Compound & System & Theory & Remark & Result \\
\hline
inward diffusion of N at the Al/Ir-terminated IrAl(110) surface & the most weakly bound atom of an adsorbed layer of 5.9 N atoms/nm² (3 per cell), with the others left on the surface, from its most stable site on the surface to that up to 2.15 Å deep & RPBE on rescaled rev-vdW-DF2 geometries & not checked against measurements; the layer reconstructs the surface, and other reconstructions may be lower; metastable, as a structure with two adatoms bonded lies lower; a lower route may have been missed; the saddle leads to a state with another adatom moved & ZPE-uncorrected overall barrier 1.69 eV \\
near-surface diffusion of atomic Cl into the Ru(0001) slab & 1.7 Cl atoms/nm², from its most stable site on the surface to that 2.15 to 4.3 Å deep & rev-vdW-DF2 & not checked against measurements; the saddle leads to a state with a displaced host atom & ZPE-uncorrected overall barrier 9.11 eV \\
Ta(110) with 3.3 F per nm² on its terrace & etch step *TaF2 + *F → TaF3(g) (the Ta is an adatom, and takes F from the terrace), 1.23 nm² cell & r2SCAN+rVV10 & not checked against measurements; a structure isn't fully relaxed & maximum energy climb along the path through desorption, from any state to a later one 4.78 eV \\
inward diffusion of S at the Si-terminated IrSi(011) surface & axes b < a < c, 1.3 S atoms/nm², from its most stable site up to 2.15 Å deep to that 2.15 to 4.3 Å deep & rev-vdW-DF2 & not checked against measurements; metastable, as a structure with a displaced host atom lies over 1 eV lower; a whole plane shifted sideways, so it may depend on the slab's size & ZPE-uncorrected overall barrier 1.24 eV; barrier zero-point correction ΔZPE -0.04 eV; ν0(300 °C) 1.2e+13 s⁻¹ \\
amorphous SiO₂ surface with an OH density of 4.1 nm⁻² & etch step (*O)3SiF + HF(g) + NH3(g) → (*O)2SiF2 + *OH + NH3(g) (HF breaking the Si-O back bond, with NH3 as the proton's relay), at a site where one Si atom starts bonded to F at 1.59, O at 1.60, O at 1.63, O at 1.63 Å, 1.45 nm² cell & rev-vdW-DF2//r2SCAN+rVV10 & r2SCAN+rVV10 missed its lab check on barriers; a better way to the gas may need less; one patch of a glass that a learned potential made; one site of one small amorphous model; the reference surface relaxed to a lower form; the surface is metastable, as it has a lower form & maximum energy climb along the path through desorption, from any state to a later one 0.78 eV \\
NiCl₂(101̄4) surface & ligand transfer Cl* + SiI(CH3)3 → I* + SiCl(CH3)3, which hands I to a top Ni atom (originally bonded to 5 Cl), 1.44 nm² cell & r2SCAN+rVV10 & this method missed its lab check on barriers; includes a rearrangement after desorption & maximum energy climb along the path through desorption, from any state to a later one 1.07 eV \\
outward migration of boron at W(100) & 1.2 B atoms/nm², from its most stable site up to 2.15 Å deep to that on the surface & r2SCAN+rVV10 on rescaled rev-vdW-DF2 geometries & not checked against measurements; a host atom moved far off its site; the saddle leads to a state with a displaced host atom & ZPE-uncorrected overall barrier 0.83 eV \\
outward diffusion of C at the Mo(111) surface & 1.9 C atoms/nm², from its most stable site up to 2.15 Å deep to that on the surface & rev-vdW-DF2 & this method missed its lab check & ZPE-uncorrected overall barrier 1.50 eV; barrier zero-point correction ΔZPE -0.03 eV; ν0(300 °C) 8.1e+12 s⁻¹ \\